We ran HSE06-D3(BJ)//r²SCAN+rVV10 on a neutral Se atom on Ge's site in Cl-covered Ge(110) (1.36 nm² cell) (remark: r2SCAN+rVV10 missed its lab check; includes a rearrangement of the surface; includes the strain of a crowded layer) and found that its segregation energy from the 6th to the 3rd atomic layer, negative if favorable is -0.28 eV.